DFT results

Task: estimate the HSE06+D3 result for CuAu-ordered AlCuSe2.
Answer: calculated smallest direct gap 2.136 eV
In experiments on AlCuSe2 (chalcopyrite, I-42d), the band gap is 2.65 eV (110 K, direct).

Q: What does r2SCAN meta-GGA give for Ga5PN2Sb2 in #160?
A: The ΔEf is 0.03 eV/atom.

Q: What does GGA-PBEsol give for ScInN2 in Pmn21?
A: The average volume per atom is 14.8 Å3/atom.

Q: What does DFT-LDA give for Ti4Al3 in P6/mmm?
A: The density of states within about 0.2 eV of the Fermi energy is 0.604 states/eV per atom.

Q: What does HSE06 hybrid DFT give for MgZnIn2F6 in Fm-3m?
A: The electron band mass is 0.43 m₀.

Q: What does BEEF-vdW give for Mo2HfTaP4 in #38 (at the lattice parameters of TaNbMo2P4)?
A: The density of states within about 0.2 eV of the Fermi energy is 0.302 states/eV per atom.

Q: What does HSE06 hybrid DFT give for AlAgRb2Cl6 in #225?
A: The calculated smallest direct gap is 3.733 eV.

Q: What does MACE-MPA-0 (machine-learned potential) give for Al2Ni3AuTi2 in #115?
A: The bulk modulus B is 154 GPa.

Q: What does GGA-PBEsol give for TiLa2SrO6 in #12?
A: The calculated electronic band gap is 2.94 eV.

Q: What does M05-2X give for AlSc2N3 in #71 (uniaxially strained by -1.5% along [001])?
A: The calculated smallest direct gap is 5.949 eV.

Task: estimate the r2SCAN meta-GGA result for MoTiZr in #107.
Answer: calculated electronic band gap 0.00 eV

Task: estimate the HSE06 hybrid DFT result for In3GaP3Sb in Pmm2.
Answer: ΔEf -0.28 eV/atom

Q: What does GGA-PBEsol give for CaRuSi2 in P4/mmm?
A: The bulk modulus B is 117 GPa.

Q: What does HSE06 hybrid DFT give for Sc2SiO5 in #141?
A: The calculated electronic band gap is 4.52 eV.

Q: What does r2SCAN meta-GGA give for chalcopyrite CuBSe2 in I-42d (-4.5% uniaxial strain along [001], other dimensions held)?
A: The strain energy Es is 15.71 meV atom⁻¹ and the axial stress under uniaxial loading (tensile positive) is -6.641 GPa.

Q: What does GGA-PBEsol give for Al3Ir2Mn in #123?
A: The density of states within about 0.2 eV of the Fermi energy is 0.448 states/eV per atom, the spin polarization ratio near the Fermi energy is -72.96 %, the G_VRH is 115.0 GPa, the E_VRH is 290.9 GPa, the elastic constant C11 is 352.0 GPa and the elastic constant C12 is 155.1 GPa.